DFT results

orthorhombic NbC (Cmcm) / PBEsol / ΔHf -0.3 eV per atom; vs measured: NbC (Fm-3m): formation enthalpy -138.9 kJ/mol (298 K)
TiTa2Ru3 (P4/mmm) / r2SCAN / ΔHf -0.5 eV per atom
tetragonal CdPb2S2Se (I4/mmm) / PBE / ΔHf -0.5 eV per atom
moissanite-6H (SiC), started as P63mc (form 2) / LDA / ΔHf -0.3 eV per atom; vs measured: formation enthalpy -65.2 kJ/mol, or -0.338 eV/atom (6H, 298 K)
hexagonal TiMoAlC (P63mc) / r2SCAN / ΔHf -0.6 eV per atom
cubic ordered Cd0.75Hg0.25S (P-43m) / PBE / ΔHf -0.5 eV per atom
rhombohedral Li5Zn2 (R-3m) / LDA / ΔHf -0.1 eV per atom
tetragonal TaPt2Al (P4/mmm) / AM05 / ΔHf -0.8 eV per atom
cubic ordered Cs0.75Li0.25F (Pm-3m) / PBEsol / ΔHf -2.5 eV per atom
hexagonal ordered Ti0.5Zr0.5N (P-6m2) / PBE / ΔHf -1.7 eV per atom
wurtzite MgSe (P63mc) / revTPSS / ΔHf -1.3 eV per atom; vs measured: MgSe (phase not stated): formation enthalpy -65.2 kcal/mol (298 K)
Sn7Si (P-43m) / PBE / ΔHf 0.1 eV per atom
Sc2Ge (P63/mmc) / PBEsol / ΔHf -0.7 eV per atom
Ag2AlInTe4 (I-4) / r2SCAN+rVV10 (remark: doubtful: it includes the strain energy of another functional's geometry) / ΔHf -0.4 eV per atom
tetragonal AgGaTe2 (I-42d) / PBE / ΔHf -0.3 eV per atom; vs measured: formation enthalpy -140.2 kJ/mol
rhombohedral Ti2CO (R-3m) / r2SCAN / ΔHf -2.0 eV per atom
cubic Rb2GeF6 / r2SCAN / ΔHf -3.0 eV per atom
LiAlGe (P4/nmm) / PW91 / ΔHf -0.3 eV per atom
Heusler ScPd2In / PET-OMAD-S (machine-learned potential) / ΔHf -0.9 eV per atom
RuWN (P4/nmm) / PBEsol / ΔHf -0.1 eV per atom
tetragonal Ga2AlAs2Sb (I-4m2) / optB88-vdW / ΔHf -0.4 eV per atom
tetragonal Sc2BGe2 (I4/mmm) / PET-OMAD-S (machine-learned potential) / ΔHf -0.2 eV per atom
cubic VWSi (F-43m) / PBE+rVV10L / ΔHf 0.6 eV per atom
orthorhombic MoGeSi (Fdd2) / SCAN (remark: doubtful: it includes the strain energy of another functional's geometry) / ΔHf -0.2 eV per atom